DFT results

Boltzmann equation in PET-OMat, on a structure that the potential relaxed and DFT didn't run on α-MnMoO4, temperature: 300 (remark: without scattering by spins) finished: mean lattice thermal conductivity at 300 K by the Boltzmann equation in a learned potential = 1.23 W/(m K), lattice thermal conductivity in its best direction at 300 K by the Boltzmann equation in a learned potential = 1.30 W/(m K), lattice thermal conductivity in its worst direction at 300 K by the Boltzmann equation in a learned potential = 1.15 W/(m K), ratio of the best direction's lattice thermal conductivity to the worst's at 300 K by the Boltzmann equation in a learned potential = 1.13, mean lattice thermal conductivity with one isotope of each element at 300 K by the Boltzmann equation in a learned potential = 1.23 W/(m K), lattice thermal conductivity along a at 300 K by the Boltzmann equation in a learned potential = 1.29 W/(m K)
harmonic phonons in HSE06 (with PBEsol+U's Born charges) run on MgFeGe2O6 (C2/c, no. 15) finished: root-mean-square displacement of Mg along one axis at 298 K by HSE06 = 0.079 Å, mean frequency of Mg's vibrations by HSE06 = 301 cm⁻¹
r2SCAN run on YCu4P2 (R-3m, no. 166) finished: volume = 14 Å³ per atom
r2SCAN run on Ag2CdGeTe2Se2 (C2) finished: net moment = 0.0 μB per atom
r²SCAN+rVV10 run on Gd2BiI2 (P-3m1, no. 164) finished: free path beyond which half of the heat is carried at 300 K by the Boltzmann equation in r2SCAN = 41.4 nm, share of the heat-carrying phonons' scattering that is by four-phonon collisions at 300 K by the Boltzmann equation in r2SCAN = 10.7 %
r²SCAN+rVV10, without spin-orbit coupling, over all directions run on corundum-type In2O3 finished: mean electron mass = 0.20 electron masses [observed: In2O3 (cubic, Ia-3): electron mass 0.3 m_e]
Boltzmann equation in r²SCAN+U run on Ti2VO4 (C2/c, no. 15), temperature: 300 finished: mean width of the phonons, as a share of their frequency, in r2SCAN+U at 300 K = 1.3 %, share of the lattice thermal conductivity that is tunnelling between modes in r2SCAN+U at 300 K = 4.25 %
QSGW run on zinc-blende CdSe (F-43m, no. 216) finished: least direct gap by QSGW = 2.14 eV [observed: band gap 1.7 eV (sphalerite, 300 K, direct)]